{"formula": "thermal ALD of CuAl2 on Al-terminated θ-CuAl2(001) from Cu(hfac)2, then AlCl3, then H2", "case": "doses: 10 Pa for 2 s then 100 Pa for 10 s then 100 Pa for 10 s, with 5 s purges, hfac: hexafluoroacetylacetonate", "xc": "a mean-field microkinetic model on optB88-vdW//rev-vdW-DF2 (worse than guessing on published processes)", "remark": "this model missed its lab check; the precursor already loosens a ligand as it lands; the model has no sink for the precursor's carbon, so any that stays limits growth; saturation is unsure, as dense layers rebuild the surface; no growth of CuAl2, with solid AlF3 favoured; that may be false, as this functional puts deposition too far uphill; not yet steady", "net GPC (Al, 300 °C) [atoms/nm²]": -0.098, "net GPC (Cu, 300 °C) [atoms/nm²]": 0.00}